Simulation summary

## gaseous V(S2CNEt2)3, of the crystal in space group P21/c, Z = 4 (primitive cell)
r2SCAN on an unrelaxed geometry taken from a crystal results
relative energy of the S = 0 state with respect to the S = 1 state: 138 kJ/mol